DFT results

r2SCAN meta-GGA run on low-density amorphous InGaZnO4 (5.24 g/cm³), O atom (bonded to 1 In, 1 Ga and 2 Zn; 2.42 Å from the defect) at an O vacancy holding two H (charge 0; as two H on metals; the missing O was bonded to 2 Ga and 1 Zn; nearest metals Zn at 1.7 Å, Ga at 2.0 Å, Ga at 2.7 Å, Zn at 2.8 Å and Zn at 3.5 Å) (remark: not checked against measurements; a learned potential made the glass; includes a lasting rearrangement of the glass; with the core hole its sign may differ) finished: initial-state chemical shift of the O 1s binding energy from its mean in the defect-free film = 0.55 eV, initial-state chemical shift of the O 1s XPS binding energy from the same atom's defect-free value = 0.43 eV